Simulation summary

## ordered Ta0.5Nb0.5P in Pmm2
GGA-PBE results
electronic density of states near the Fermi level (within about 0.2 eV): 0.188 states/eV per atom

## ZrW in Cmmm
PET-OMat-S (machine-learned potential) results
volume: 18.6 Å³/atom

## Si2GeO6 in C222, -1% biaxial strain parallel to (100)
GGA-PBEsol results
volume: 14.5 Å³/atom

## AuZnAl in F-43m
GGA-PBE results
bulk modulus B0: 92 GPa

## L11 PtCo in R-3m
GGA-PBE results
remark: not the ground state
net magnetic moment μ: 0.00 μB/atom
experiment: PtCo (CuAu type, P4/mmm): saturation moment per atom 1 μB (0 K, ordered state)

## Sn2PbSi in R3m
SevenNet-0 (machine-learned potential) results
remark: doubtful: it relaxed to a cell whose proportions differ from the given one's by over 8%
volume: 33.3 Å³/atom

## NaFe4BiO8 in R3m
GGA-PBE results
remark: not the ground state
volume: 11.8 Å³/atom

## ZrSi5C5Sn in Cm
MACE-MPA-0 (machine-learned potential) results
bulk modulus B0: 144 GPa

## MgGeO3 in C2/m, +2% biaxial strain parallel to (001)
GGA-PBEsol results
directionally averaged hole effective mass (harmonic mean): 3.008 mₑ
direction-averaged in-plane stress σip (positive for tension): 5.117 GPa

## MoTe4Br, 2D sheet, uniaxial strain εyy = +2%, y in-plane and ⊥ shortest lattice vector
r²SCAN results
frequency of the lowest Γ-point optical mode (negative values denote imaginary frequencies): 16.58 cm-1

## SbIn2Bi3 in P-6m2
LDA results
remark: doubtful: it includes the strain energy of another functional's geometry
ΔHf: 0.13 eV atom⁻¹

## Ca2NiReO6 in I4/m
PBE+U results
net magnetic moment μ: 0.30 μB/atom

## HfZrN2 in R3m
GGA-PBE results
volume: 15.1 Å³/atom

## ringwoodite (Mg2SiO4), -3% biaxial strain parallel to (001)
HSE06+D3(BJ) results
calculated energy band gap: 7.15 eV
experiment: unstrained Mg2SiO4 (forsterite, Pnma): band gap 8.8 eV

## Ta3Ga2 in P4/mbm
LDA results
remark: doubtful: it includes the strain energy of another functional's geometry
ΔHf: -0.33 eV atom⁻¹

## hexagonal diamond Si in P63/mmc
GGA-PBE results
elastic constant C33: 204.4 GPa
elastic constant C44: 48.37 GPa
Poisson's ratio (Voigt–Reuss–Hill average): 0.220
empirical-model Hv: 9.230 GPa
aggregate compressional wave velocity VP: 8.650 km/s
isotropic aggregate VS: 5.184 km/s
experiment: Si (Fd-3m): Knoop hardness 1100 kgf/mm² (298 K), longitudinal speed of sound 8.99 km/s (single crystal), transverse speed of sound 5420 m/s (average value); Si (diamond, Fd-3m): Poisson's ratio 0.22 (single crystal)

## tetragonal VIr, +1.5% biaxial (001) strain at constant perpendicular cell length
GGA-PBE results
frequency of the lowest Γ-point optical mode (negative values denote imaginary frequencies): 145.6 cm-1

## GeS2 in I-42d, under uniaxial strain of +3% in the [110] direction, other dimensions fixed
PET-OMat-S (machine-learned potential) results
E(ε) − E(0): 1.883 meV per atom
σ (uniaxial, tension positive): 0.758 GPa

## NaPt3C in P6/mmm
GGA-PBE results
ΔHf: 0.03 eV atom⁻¹

## MnSe in R-3m
GGA-PBEsol results
largest atomic spin magnetic moment: 3.979 Bohr magnetons

## ordered In0.75Ga0.25P in R3m, uniaxial [0001] strain of +1.5%
GGA-PBEsol results
lattice parameter a: 4.066 Å
length of lattice vector c: 40.67 Å
calculated density: 4.603 g/cm3
average nearest-neighbor distance ⟨dNN⟩: 2.477 Å
distance from phosphorus to the closest atom in its first coordination shell: 2.370 Å
distance from P to its farthest first-shell neighbor: 2.569 Å

## ordered Ta0.5Nb0.5C in P-6m2
GGA-PBEsol results
volume: 12.9 Å³/atom

## ordered Hf0.5Zr0.5W2 in F-43m
MACE-MPA-0 (machine-learned potential) results
volume: 18.7 Å³/atom

## RhCuAl4 in I422, uniaxial [110] strain of +2%
GGA-PBE results
electronic density of states near the Fermi level (within about 0.2 eV): 0.407 states/eV per atom
E(ε) − E(0): 2.405 meV per atom
σ (uniaxial, tension positive): 2.520 GPa